First-principles data

DFT-PBEsol predicts that trigonal WSiC₂ [P3m1, no. 156] (-1.2% equibiaxial strain in (0001)) has a Fermi-level density of states of 0.280 states/eV per atom, a mean carrier speed at the Fermi energy of 4.564 10⁵ m/s, a strain energy Es of 5.186 meV/atom and an average in-plane stress (tensile positive) of -6.037 GPa.

DFT-PBE predicts that tetragonal ordered Ba₀.₅Sr₀.₅NbO₃ [P4/mmm, no. 123] has a Fermi-level density of states of 0.266 states/eV per atom.

PBE+D3(BJ) predicts that orthorhombic TiSiS₂ [Pmm2, no. 25] (+1% [100] uniaxial strain) has a Fermi-level density of states of 0.191 states/eV per atom, a mean carrier speed at the Fermi energy of 4.314 10⁵ m/s, a strain energy Es of 0.649 meV/atom and a σ_uniaxial (tensile > 0) of 1.202 GPa.

DFT-PBEsol predicts that β-BaZn₂As₂ [I4/mmm, no. 139] has a Fermi-level density of states of 0.041 states/eV per atom.

rSCAN gives SnCl3 [P-31m] a Fermi-level density of states of 1.141 states/eV per atom.

DFT-r2SCAN predicts that tetragonal GeScGaSe₄ [I-4m2, no. 119] has a Fermi-level density of states of 0.238 states/eV per atom.

DFT-r2SCAN gives hexagonal CoSi [P6₃/mmc, no. 194] a Fermi-level density of states of 0.819 states/eV per atom and a mean carrier speed at the Fermi energy of 3.611 10⁵ m/s.

DFT (LDA) gives tetragonal Sn₂CGe [P-4m2, no. 115] (pressurized to 6 GPa) a Fermi-level density of states of 0.078 states/eV per atom.